r2SCAN+rVV10 gives InTl4I5 (Immm, No. 71) a ΔH_f of -0.9 eV/atom.

DFT-PBEsol predicts that Pd18W2Mg3Li (I4mm, No. 107) has a ΔH_f of -0.3 eV/atom.